Computed values

- α-cristobalite SiO$_{2}$(101) surface with a single-silanol density of 4.9 nm⁻², reaction O-Ni(C5H5)* + H2O + H2O → O-Ni(OH)* + CpH + H2O (co-reactant's ligand exchange; following O-H* + NiCp2 → O-Ni(C5H5)* + CpH; the grafted Ni is bonded to one O of the surface), 1.63 nm² supercell: transition-state theory on HSE06-D3(BJ)//r2SCAN+rVV10 (remark: r2SCAN+rVV10 missed its lab check on barriers; a higher saddle may lie on the way; a spin crossing wasn't calculated; the path was followed in a higher electronic state; the products lie above the transition state) log10 k$_{ads}$→TS (k in s⁻¹) at 100 °C -17.1, log10 k$_{ads}$→TS (k in s⁻¹) at 200 °C -11.0, log10 k$_{ads}$→TS (k in s⁻¹) at 300 °C -7.1, log10 k$_{ads}$→TS (k in s⁻¹) at 400 °C -4.3
- β-Si3N4(0001) with 6.0 NH2 and 6.0 NH per nm², etch step (*N)2(*NH)SiCl + HF(g) + H2O(g) → (*N)2(*NH)SiF + HCl(g) + H2O(g) (HF replacing Cl, with H2O as the proton's relay), 1.50 nm² cell: transition-state theory on rev-vdW-DF2//r2SCAN+rVV10 (remark: r2SCAN+rVV10 missed its lab check on barriers; a higher saddle may lie on the way) log10 of the elementary-step rate constant in s⁻¹ from the adsorbed state at T = 25 °C -15.9, log10 of the elementary-step rate constant in s⁻¹ from the adsorbed state at T = 250 °C -3.1, log10 of the elementary-step rate constant in s⁻¹ from the adsorbed state at T = 600 °C 3.7